DFT results

DFT (LDA) run on Pt4Cu [I4/m] finished: density of states within about 0.2 eV of the Fermi level = 1.238 states/eV per atom
DFT (LDA) run on PbH4 [C2/c], at 8 GPa finished: density of states within about 0.2 eV of the Fermi level = 0.069 states/eV per atom